Q: What does LAK give for Cs₂HgSnS₄ [C2] (remark: doubtful: it includes the strain energy of another functional's geometry)?
A: The formation energy from the elements is -0.9 eV/atom.

Task: estimate the OFR2 result for Ta₂CoRu₅ [I4/mmm] (under an applied pressure of 1.5 GPa).
Answer: average volume per atom 14 A^3/atom

Q: What does r2SCAN+rVV10 give for Sc3S2 [R-3m] (+2.25% shear strain between [11-20] and [0001])?
A: The mean density of states in a window of roughly ±0.2 eV centred on EF is 0.849 states/eV per atom.

Task: estimate the optPBE-vdW result for RuPt₂Au [P4/mmm].
Answer: mean density of states in a window of roughly ±0.2 eV centred on EF 1.200 states/eV per atom and mean Fermi speed 3.217 10⁵ m/s

Q: What does hybrid DFT (HSE06) give for HgAl2Se2 [R-3m]?
A: The calculated electronic band gap is 2.0 eV.

Task: estimate the DFT (r2SCAN) result for Y2O2Te [I4/mmm].
Answer: average volume per atom 19 A^3/atom

Q: What does ωB97X give for 4H-SiC (+1.6% strain applied along the [112̄0] axis)?
A: The calculated lowest direct bandgap is 9.540 eV.
In the lab, unstrained SiC (cubic, F-43m) shows a smallest direct gap of 6.0 eV (300 K).

Q: What does r2SCAN+D4+SOC give for GaSb4As5 [Cm] (remark: doubtful: it includes the strain energy of another functional's geometry)?
A: The formation energy from the elements is 0.0 eV/atom.

Q: What does B3PW91 give for AlAsO4 [F-43m]?
A: The calculated electronic band gap is 6.4 eV.

Q: What does PET-OMAD-S (machine-learned potential) give for SrMgIn₂Zn₂ [P3̄m1]?
A: The minimum optical phonon frequency ω_min at the Γ point (imaginary modes negative) is 47.42 cm-1.

Task: estimate the DFT (r2SCAN) result for Au₂AgZn [P4/mmm] (under an applied pressure of 6 GPa).
Answer: average volume per atom 16 A^3/atom

Task: estimate the DFT-PBEsol result for W₃RhAl₄ [Cmmm].
Answer: mean density of states in a window of roughly ±0.2 eV centred on EF 0.482 states/eV per atom, Hill-averaged shear modulus GH 89.18 GPa, E_VRH 232.7 GPa, VRH Poisson's ratio 0.304, polycrystalline P-wave velocity 5.419 km/s and transverse wave speed cT in a polycrystalline solid 2.874 km/s

Q: What does DFT-PBEsol give for K₂GeBr₄ [C2/m]?
A: The average volume per atom is 31 A^3/atom.

Q: What does DFT-PBEsol give for CsRbK₂OI₂ [I4mm]?
A: The minimum optical phonon frequency ω_min at the Γ point (imaginary modes negative) is 33.45 cm-1, the average electronic part of the relative permittivity is 3.123 and the polarization-averaged long-wavelength refractive index is 1.767.

Q: What does DFT-PBEsol give for BeHgZn₂S₄ [I4̄2m]?
A: The average volume per atom is 19 A^3/atom.

Q: What does EV93 give for ordered Zn₀.₅Cd₀.₅Al₂O₄ [C2/m]?
A: The me* is 0.33 m_0.

Task: estimate the SG4 result for Fr₂RbH₃ [I4/mmm].
Answer: me* 0.42 m_0

Task: estimate the r2SCAN+D3(BJ) result for LuAlBr₅Cl [P1].
Answer: ω_max(Γ) of the simulation cell 326.9 cm-1 and enthalpy of mixing ΔH_mix from the C2 end members LuAlCl₆ and LuAlBr₆ 0.813 meV per atom

Q: What does evGW0@PBEsol give for Rb₄Li₂BiSb [Amm2] (-1.5% strain applied along the [001] axis)?
A: The calculated lowest direct bandgap is 1.388 eV.

Task: estimate the hybrid DFT (HSE06) result for Al2ZnGeO6 [R3] (on the lattice of Sc2ZnGeO6).
Answer: calculated electronic band gap 4.3 eV

Task: estimate the DFT-PBEsol result for CsVP₂ [Fd3̄m] (remark: without LO-TO splitting).
Answer: top zone-centre optical mode 519 cm-1

Task: estimate the DFT-PBEsol result for BaLaAu₂Sn₂ [P3̄m1] (+1.5% strain applied along the [0001] axis).
Answer: minimum optical phonon frequency ω_min at the Γ point (imaginary modes negative) -25.36 cm-1

Task: estimate the DFT-PBEsol result for V₅FeRu₂ [Cmmm].
Answer: formation energy from the elements -0.3 eV/atom

Q: What does DFT-PBEsol give for BiSb₃ [R3̄m] (remark: without LO-TO splitting)?
A: The top zone-centre optical mode is 138 cm-1.